First-principles data

Mg and Ge co-doped wurtzite AlN (8.33% and 8.33% of cation sites, respectively) (unstressed, disorder represented by a single Al40Mg4Ge4N48 quasirandom cell) was studied in hybrid DFT (HSE06) (remark: the same calculation in r2SCAN+rVV10 missed its lab check), where its kt² equals 6.9 %.

Within DFT (LDA), wurtzite GaN with Ca on 16.7% of the cation sites and Si on 16.7% of the cation sites ((0001) film at +2% biaxial strain, one quasi-random Ga32Ca8Si8N48 cell) (remark: not checked against measurements) is found to have a kt² of 5.2 %.

Within DFT (r2SCAN), hexagonal wurtzite Al0.67Sc0.33N having Mg on 12.5% of its cation sites and compensating vacancies on 4.17% of its N sites (unstressed, disorder represented by a single Al26Sc16Mg6N46 quasirandom cell) (remark: the same calculation in r2SCAN+rVV10 missed its lab check) is found to have a kt² of 25.8 %.

wurtzite Zn0.67Mg0.33O with In on 8.33% of the cation sites and compensating vacancies on 4.17% of the cation sites (stress-free, one quasi-random Zn26Mg16In4O48 cell) was studied in DFT (r2SCAN) (remark: not checked against measurements), where its kt² equals 34.7 %.